First-principles data

According to PBEsol + Boltzmann transport, MoCo2B4 [Immm] (remark: the same calculation in r2SCAN missed its lab check) has a λa at 295 K, electron mean free path from (ρλ)_a/ρph,a of 13.6 nm, an electron mean free path λ along b at 295 K, from the ρλ product and the phonon-limited resistivity of 13.4 nm, an EMFP at 295 K, ∥ c (ρλ product / phonon-limited resistivity) of 15.6 nm, a current-weighted average electronic mean free path in the a direction at 295 K of 15.6 nm, a current-weighted electron mean free path along the b axis at 295 K of 15.0 nm and a λe along c (current-weighted, T = 295 K) of 16.9 nm. According to PBEsol + Boltzmann transport, Lu2Ni2In [Cmmm] (with the a axis shorter than b) (remark: the same calculation in r2SCAN missed its lab check) has a λa at 295 K, electron mean free path from (ρλ)_a/ρph,a of 9.49 nm, an electron mean free path λ along b at 295 K, from the ρλ product and the phonon-limited resistivity of 8.58 nm, an EMFP at 295 K, ∥ c (ρλ product / phonon-limited resistivity) of 9.04 nm, a current-weighted average electronic mean free path in the a direction at 295 K of 10.3 nm, a current-weighted electron mean free path along the b axis at 295 K of 9.06 nm and a λe along c (current-weighted, T = 295 K) of 9.81 nm.